Task: estimate the HSE06 result for a nearest-neighbor B_Si–C_Si pair in β-N₄Si₃ (net spin 2 μB at charge +1 and 1 μB at charge 0, in a metastable form at charge 0) (remark: such values missed their lab check).
Answer: full width at half maximum of the emission band at 0 K for electron capture at charge +1 0.67 eV

Task: estimate the HISS result for an Au_C center in cubic diamond (C) (net spin 2 μB at charge -1 and 1 μB at charge -2) (remark: such values missed their lab check).
Answer: full width at half maximum of the emission band at 0 K for electron capture at charge -1 0.16 eV and luminescence band width at 0 K for capture of a hole by the defect with charge -2 0.17 eV

Task: estimate the HISS result for an In_Sn center in rutile O₂Sn (net spin 1 μB at charge 0 and 0 μB at charge -1) (remark: such values missed their lab check).
Answer: full width at half maximum of the emission band at 0 K for electron capture at charge 0 0.54 eV

Q: What does HSE06 give for a Se_O center in baddeleyite (O₂Zr) (on the O site with 3 Zr neighbours at a mean 2.09 Å, net spin 0 μB at charge +4 and 1 μB at charge +3, in a metastable form at charge +4) (remark: it has rearranged away from the named sites; one charge is never the lowest (negative U); such values missed their lab check)?
A: The full width at half maximum of the emission band at 0 K for electron capture at charge +4 is 0.50 eV.

Task: estimate the HSE06 result for a Bi_Y center in bixbyite O₃Y₂ (on the Y site with 6 O neighbours at a mean 2.28 Å, net spin 1 μB at charge -3 and 0 μB at charge -4) (remark: one charge is never the lowest (negative U); it has rearranged away from the named sites; the same atoms are lower as another defect; the host also self-traps holes; such values missed their lab check).
Answer: luminescence band width at 0 K for capture of a hole by the defect with charge -4 0.45 eV

Task: estimate the HSE06 result for Sn on Hf's site next to interstitial H in monoclinic HfO2 [P21/c] (net spin 1 μB at charge 0 and 0 μB at charge -1, in a metastable form at charge -1) (remark: one charge is never the lowest (negative U); the host also self-traps holes; such values missed their lab check).
Answer: luminescence band width at 0 K for capture of a hole by the defect with charge -1 0.59 eV

Q: What does r²SCAN give for B on Si's site next to Se on Si's site in diamond cubic Si [Fd-3m] (net spin 0 μB at charge +1 and 1 μB at charge 0) (remark: such values missed their lab check)?
A: The full width at half maximum of the emission band at 0 K for electron capture at charge +1 is 0.07 eV and the luminescence band width at 0 K for capture of a hole by the defect with charge 0 is 0.07 eV.

Q: What does HISS give for Ru on In's site in bixbyite In2O3 [Ia-3] (on the In site with 6 O neighbours at a mean 2.18 Å, net spin 3 μB at charge +2 and 2 μB at charge +1) (remark: such values missed their lab check)?
A: The full width at half maximum of the emission band at 0 K for electron capture at charge +2 is 0.48 eV.

Task: estimate the DD-r2SCAN result for an Asᵢ center in ZB AsGa (net spin 1 μB at charge 0 and 0 μB at charge -1, in a metastable form at charge 0) (remark: such values missed their lab check).
Answer: luminescence band width at 0 K for capture of a hole by the defect with charge -1 0.11 eV

Q: What does HISS give for a nearest-neighbor S_N–Vac_Ga pair in wurtzite GaN [P6₃mc] (net spin 1 μB at charge -1 and 0 μB at charge -2) (remark: such values missed their lab check)?
A: The full width at half maximum of the emission band at 0 K for electron capture at charge -1 is 0.45 eV and the luminescence band width at 0 K for capture of a hole by the defect with charge -2 is 0.44 eV.

Task: estimate the HISS result for an Os_Ga center in zinc-blende GaP (net spin 0 μB at charge +1 and 1 μB at charge 0) (remark: such values missed their lab check).
Answer: full width at half maximum of the emission band at 0 K for electron capture at charge +1 0.16 eV and luminescence band width at 0 K for capture of a hole by the defect with charge 0 0.16 eV

Task: estimate the DD-r2SCAN result for a Mo_Al center in corundum (Al₂O₃) (net spin 3 μB at charge 0 and 2 μB at charge -1) (remark: such values missed their lab check).
Answer: luminescence band width at 0 K for capture of a hole by the defect with charge -1 0.77 eV